{"compound": "Mn₂PtS₆", "space_group": "C2/m", "method": "r2SCAN+rVV10 shifted to the HSE06 gap", "b-axis refractive index at 589 nm": 3.83, "RI at 589 nm (vibration direction 33° from a)": 3.54, "n(589 nm) at 47° from c": 5.03}
{"compound": "Ni₂Mn₃Sb(PO₄)₆", "space_group": "P1", "method": "r2SCAN+U shifted to the HSE06 gap", "n(589 nm) at 44° from c": 1.79, "RI at 589 nm (vibration direction 30° from a)": 1.82, "index of refraction at 589 nm along a principal axis tilted 4° from b": 1.85}